LaCrTaO6 (space group P-31c) by r2SCAN+U => Cr spin moment magnitude (with SOC) 1.70 Bohr magnetons, net μ_spin (SOC) 2.00 μB per formula unit
Tl3CuCd2F9 (space group C2/m) by DFT-r2SCAN => Cu spin moment magnitude (with SOC) 0.77 Bohr magnetons, net μ_spin (SOC) 1.00 μB per formula unit
AgScUSe4 (space group Imma) by r2SCAN+rVV10 => U spin moment magnitude (with SOC) 1.87 Bohr magnetons
MnPaP2N6 (space group C2/c) by DFT-r2SCAN => Mn spin moment magnitude (with SOC) 3.23 Bohr magnetons
Na2CaNpBr8 (space group P2/m) by r2SCAN+U => Np spin moment magnitude (with SOC) 2.84 Bohr magnetons
MnAmOTe2 (space group C2/m) by DFT-r2SCAN => Am spin moment magnitude (with SOC) 5.49 Bohr magnetons, Te spin moment magnitude (with SOC) 0.13 Bohr magnetons, net μ_spin (SOC) 9.98 μB per formula unit
Pb2MgPuO6 (space group P21/c) by r2SCAN+U => Pu spin moment magnitude (with SOC) 1.84 Bohr magnetons, net μ_spin (SOC) 1.88 μB per formula unit
CsCrUO6 (space group P21/c) by r2SCAN+U => Cr spin moment magnitude (with SOC) 0.80 Bohr magnetons
PuRhAsH (space group P4/nmm) by DFT-r2SCAN => Pu spin moment magnitude (with SOC) 4.20 Bohr magnetons
Cs3Sr2PuO6 (space group C2/m) by DFT-r2SCAN => Pu spin moment magnitude (with SOC) 2.60 Bohr magnetons
CoRh9Ir2 (space group P4/mmm) by DFT-r2SCAN => Co spin moment magnitude (with SOC) 2.22 Bohr magnetons
KNp(SO4)2 (space group P-1) by r2SCAN+U => Np spin moment magnitude (with SOC) 3.44 Bohr magnetons, net μ_spin (SOC) 3.89 μB per formula unit
Cs2OsCl2F4 (space group Fmmm) by r2SCAN+rVV10 => Os spin moment magnitude (with SOC) 0.91 Bohr magnetons
Am2Ti3O8 (space group C2/m) by r2SCAN+U => Am spin moment magnitude (with SOC) 5.53 Bohr magnetons, Ti spin moment magnitude (with SOC) 0.28 Bohr magnetons, net μ_spin (SOC) 13.69 μB per formula unit
NaGd3Ti2Sb2O14 (space group C2/m) by DFT-r2SCAN => Gd spin moment magnitude (with SOC) 6.79 Bohr magnetons, net μ_spin (SOC) 6.97 μB per formula unit
K3NpSn2Te6 (space group C2/m) by r2SCAN+rVV10 => Np spin moment magnitude (with SOC) 3.13 Bohr magnetons